DFT results

Calculations on the chalcopyrite zinc tin arsenide (110) surface (8.3 Å thick) with DFT-PBE (remark: doubtful: it includes the strain energy of another functional's geometry) yield a specific surface energy of 0.53 J m⁻².
With DFT-PBEsol, we obtain for the (11-20) surface of PtSTe [P3m1] (3.8 Å film) an electron affinity χ of 3.95 eV.
Calculations on a (11-20) film of LiGaTe2 (about 11 Å thick (on the ordered crystal's own axes)) with optB86b-vdW yield an electron affinity χ of 4.70 eV.
With DFT-PBE, we obtain for the InGaN$_2$ (11-20) surface [P3m1, No. 156] (10.2 Å thick) an ionisation energy of 5.39 eV.
With PET-MAD-S 1.6 (machine-learned potential), we obtain for copper (Cu) a bulk elastic modulus of 132 GPa. When it is measured, the bulk modulus is 137 GPa (fcc, 298 K).
With EAM (force field), we obtain for the TaW (110) surface [Pm-3m, No. 221] (13.8 Å thick) a specific surface energy of 2.21 J m⁻².
Calculations on the (11-20) surface of NiAs-type CrSb [P63/mmc] (7.9 Å film) with DFT (LDA) yield a work function of 4.63 eV.
Calculations on the Al$_4$GeO$_8$ (001) surface [C2/m, No. 12] (7.6 Å thick) with AM05 yield an ionisation energy of 6.63 eV.